{"formula": "vapor-phase conversion of AlH(C2H5)2 and BH3 into AlH2(C2H5) and BH2CH2CH3 by exchange of ligands", "xc": "ωB97X-D3(BJ)", "length of the new aluminum–hydrogen bond in the first reaction product [angstrom]": 1.59, "MBO of the newly formed Al–H bond in product 1": 0.95, "charge on Al in the first product from Hirshfeld population analysis [e]": 0.51, "r(B–C) for the bond formed in the second product [angstrom]": 1.56, "Mayer bond order of the new B-C bond in the second product": 1.10, "partial atomic charge of boron in the second product (Hirshfeld method) [e]": 0.17}
{"formula": "transition state of the gas-phase ligand exchange GeH4 + Al(N(CH3)2)3 → GeH3N(CH3)2 + AlH(N(CH3)2)2", "case": "singlet pathway", "xc": "ωB97X-D3(BJ)", "Al···H separation in the nascent bond [angstrom]": 1.76, "Al–H Mayer bond order (forming bond)": 0.46}